r2SCAN+rVV10 gives Zr2CoNi (P21/m) (+0.5% biaxial strain in the (001) plane) an electronic density of states near the Fermi level (within about 0.2 eV) of 0.805 states/eV per atom, an energy difference ΔE with respect to the unstrained lattice of 0.392 meV per atom and a direction-averaged in-plane stress σip (positive for tension) of 0.743 GPa. DFT-PBEsol gives trigonal In3TeIS (P3m1) (lattice fixed to that of In3TeSeS) (remark: doubtful) an electronic density of states near the Fermi level (within about 0.2 eV) of 0.441 states/eV per atom. DFT-HSE06 gives Nb5Cr (Cmmm) an electronic density of states near the Fermi level (within about 0.2 eV) of 0.943 states/eV per atom. DFT (LDA) predicts that BaLaNi2Sb2 (P-3m1) has an electronic density of states near the Fermi level (within about 0.2 eV) of 0.655 states/eV per atom. HSEsol predicts that tetragonal Y4Au3Li (P4/mmm) has an electronic density of states near the Fermi level (within about 0.2 eV) of 0.459 states/eV per atom. r2SCAN+SOC predicts that BaAu2 (P6/mmm) (remark: doubtful) has an electronic density of states near the Fermi level (within about 0.2 eV) of 0.390 states/eV per atom and a mean carrier speed at the Fermi energy of 5.585 10⁵ m/s. r2SCAN+SOC gives monoclinic IrCuAl4 (C2/m) an electronic density of states near the Fermi level (within about 0.2 eV) of 0.264 states/eV per atom. DFT-PBEsol gives tetragonal RhAlCu6 (P4/mmm) (remark: doubtful) an electronic density of states near the Fermi level (within about 0.2 eV) of 0.283 states/eV per atom. DFT-r2SCAN predicts that tetragonal Zr2Sn (I4/mmm) has an electronic density of states near the Fermi level (within about 0.2 eV) of 0.536 states/eV per atom, a mean carrier speed at the Fermi energy of 2.959 10⁵ m/s, an isotropic shear modulus μ (Hill approximation) of 53.06 GPa, a Young's modulus E in the Hill approximation of 137.1 GPa, an elastic stiffness constant C11 of 151.3 GPa and an elastic stiffness constant C12 of 110.5 GPa. DFT (LDA) gives trigonal Ti2SSeTe2 (P3m1) ((0001) biaxial strain, ε = -2.4%) an electronic density of states near the Fermi level (within about 0.2 eV) of 0.486 states/eV per atom, an energy difference ΔE with respect to the unstrained lattice of 10.15 meV per atom and a direction-averaged in-plane stress σip (positive for tension) of -3.151 GPa. DFT-r2SCAN gives tetragonal Au3SbSe4 (I-42m) an electronic density of states near the Fermi level (within about 0.2 eV) of 0.364 states/eV per atom. TPSS predicts that Ge2SiC (P-4m2) has an electronic density of states near the Fermi level (within about 0.2 eV) of 0.064 states/eV per atom. DFT-HSE06 predicts that tetragonal SrZn2GaSi (I4mm) (uniaxial ε_[100] = +2.4%, ε⊥ = 0) has an electronic density of states near the Fermi level (within about 0.2 eV) of 0.208 states/eV per atom, an energy difference ΔE with respect to the unstrained lattice of 4.287 meV per atom and a σ (uniaxial, tension positive) of 2.762 GPa. r2SCAN+SOC predicts that tetragonal Zr2WMo (P4mm) has an electronic density of states near the Fermi level (within about 0.2 eV) of 0.972 states/eV per atom. TASK predicts that rhombohedral AgInTe2 (silver indium ditelluride) (R3m) has an electronic density of states near the Fermi level (within about 0.2 eV) of 0.097 states/eV per atom. rev-vdW-DF2 predicts that cubic Mg2LaAg (F-43m) has an electronic density of states near the Fermi level (within about 0.2 eV) of 0.532 states/eV per atom and a mean carrier speed at the Fermi energy of 3.827 10⁵ m/s. rSCAN gives cubic PtAg3 (Pm-3m) (-1% axial strain in the [001] direction) an electronic density of states near the Fermi level (within about 0.2 eV) of 0.293 states/eV per atom, a mean carrier speed at the Fermi energy of 9.764 10⁵ m/s, an energy difference ΔE with respect to the unstrained lattice of 0.439 meV per atom and a σ (uniaxial, tension positive) of -0.714 GPa. DFT-PBEsol gives orthorhombic Si4GeSn3 (Cmm2) an electronic density of states near the Fermi level (within about 0.2 eV) of 0.044 states/eV per atom. DFT-r2SCAN gives monoclinic MoPt (P2_1/m) an electronic density of states near the Fermi level (within about 0.2 eV) of 0.790 states/eV per atom, an isotropically averaged Drude plasma energy of 6.221 eV and a ρ0λ averaged over transport directions of 7.044 10⁻¹⁶ Ω m². DFT-HSE06 gives Si3C (C2/m) (+0.75% biaxial strain in the (001) plane) an electronic density of states near the Fermi level (within about 0.2 eV) of 0.119 states/eV per atom, an energy difference ΔE with respect to the unstrained lattice of 1.104 meV per atom and a direction-averaged in-plane stress σip (positive for tension) of 1.578 GPa. HSE12 gives rhombohedral TiHf2Nb3C3 (R3) (lattice fixed to that of TiTa2Nb3C3) an electronic density of states near the Fermi level (within about 0.2 eV) of 0.646 states/eV per atom. DFT (LDA) gives In2Al2N3Sb (Pm) (+3% biaxial strain in the (100) plane, other dimensions held) an electronic density of states near the Fermi level (within about 0.2 eV) of 0.153 states/eV per atom. r2SCAN+SOC predicts that tetragonal SrMgZn (P4/nmm) has an electronic density of states near the Fermi level (within about 0.2 eV) of 0.652 states/eV per atom. DFT-r2SCAN predicts that rhombohedral SnCd3Se2Te2 (R3m) has an electronic density of states near the Fermi level (within about 0.2 eV) of 0.134 states/eV per atom. r2SCAN+rVV10 predicts that cubic PtAlSi (F-43m) has an electronic density of states near the Fermi level (within about 0.2 eV) of 0.301 states/eV per atom, a mean carrier speed at the Fermi energy of 9.937 10⁵ m/s, an isotropically averaged Drude plasma energy of 7.295 eV and a ρ0λ averaged over transport directions of 10.19 10⁻¹⁶ Ω m². HISS predicts that hexagonal V4AuCuC2 (P-6m2) has an electronic density of states near the Fermi level (within about 0.2 eV) of 0.535 states/eV per atom. DFT-r2SCAN predicts that TiAl2Si (I-4m2) has an electronic density of states near the Fermi level (within about 0.2 eV) of 0.206 states/eV per atom, a mean carrier speed at the Fermi energy of 3.009 10⁵ m/s, an isotropically averaged Drude plasma energy of 1.710 eV, a free-carrier plasma energy in the ab plane of 1.878 eV, a Drude ħω_p (c-axis component) of 1.312 eV and a ρ0λ averaged over transport directions of 52.08 10⁻¹⁶ Ω m². HISS predicts that tetragonal ScGa2Al3 (P-4m2) has an electronic density of states near the Fermi level (within about 0.2 eV) of 0.383 states/eV per atom. DFT (LDA) predicts that ZrTiAg2Cu2In2 (P-4m2) (on the lattice of ZrTiPd2Cu2In2) has an electronic density of states near the Fermi level (within about 0.2 eV) of 0.428 states/eV per atom. DFT (LDA) predicts that trigonal La3Te2S (P-3m1) (under 6 GPa pressure) has an electronic density of states near the Fermi level (within about 0.2 eV) of 0.587 states/eV per atom. r2SCAN+SOC predicts that hexagonal CaCu3B (P-6m2) has an electronic density of states near the Fermi level (within about 0.2 eV) of 0.406 states/eV per atom. DFT (LDA) predicts that monoclinic ZrHfSe2Te2 (P2/m) has an electronic density of states near the Fermi level (within about 0.2 eV) of 0.235 states/eV per atom.